At the r2SCAN level, Na2Ca2OsO6 (C2/m) shows a ΔE$_{hull}$ of 60 meV/atom, a cohesive energy of 4.97 eV/atom, a ρ of 4.44 g/cm3 and an E$_{form}$ (SOC) of -2.114 eV/atom.